Computed values

time-dependent LDA gives double perovskite K2LiScF6 a main peak of electron energy loss by TDDFT of 27.3 eV.
time-dependent LDA predicts that LiRu2ZnP2 (P4mm) has a main peak of electron energy loss by TDDFT of 21.3 eV.